Calculated properties

| crystal | space group | functional | result | experiment |
|---|---|---|---|---|
| Na5 Te3 | No. 87 | HSE06 | calculated band-gap energy 0.29 eV | - |
| Br2 O5 Sc2 Sr3 | No. 139 | HSE06 | calculated lowest direct bandgap 6.01 eV | - |
| demicheleite-(Br) (BiSBr) | Pnma | an optimally tuned hybrid (PBE-based, with a spin-orbit correction) | calculated Eg^dir − Eg (optimally tuned hybrid) 0.06 eV | - |
| C5 Ta4 Zr1 | No. 166 | r²SCAN | D_calc 12.69 g/cm3; energy relative to competing phases 3 meV per atom; E_coh 8.33 eV/atom; electronic DOS g(EF) 0.28 per eV per atom | - |
| LiBiFe2O6 | Fdd2 | r2SCAN+U | calculated band-gap energy 0.53 eV | - |
| K3 Mn2 O12 Sb3 | No. 1 | r2SCAN+U | atomic volume 15.3 Å³/atom | - |
| Ir2 P2 Th1 | No. 152 | r²SCAN | ΔHf -1.02 eV/atom | - |
| aluminum oxide | No. 43 | r2SCAN+D4 | ΔHf -3.04 eV/atom | Al2O3 (rhombohedral, R-3c): formation enthalpy = -1675.7 kJ/mol, or -3.4735 eV/atom (298 K) |
| Fe1 Pd2 Sc3 Y3 | No. 189 | PBE | largest site-resolved magnetic moment 1.15 Bohr magnetons; magnetization 0.01 T; magnitude of the spin polarisation of the Fermi-level density of states 3 %; energy by which FM order is favored over the best competing order 9.6 meV per magnetic atom | - |
| Al1 Ce1 Ni1 | No. 189 | r²SCAN | D_calc 6.84 g/cm3; energy relative to competing phases -33 meV per atom; E_coh 4.62 eV/atom; electronic DOS g(EF) 0.64 per eV per atom | - |
| Cu1 F6 K2 Li1 | No. 225 | HSE06 | calculated band-gap energy 3.96 eV | - |
| Rb3KSe2 | P21/m | HSE06 | calculated band-gap energy 2.86 eV | - |